Calculated properties

Within GGA-PBEsol, neutral V<sub>La</sub> in La<sub>2</sub>FePdO<sub>6</sub> (R-3, #148) (calculated in a cell of 30 atoms) (remark: not the ground state) is found to have a density of states within about 0.4 eV of the Fermi level of 0.325 states/eV per atom, a spin polarisation near the Fermi level of -29.75 %, a net spin moment of the cell of 11.16 μB and a largest spin moment on one atom of 3.157 μB.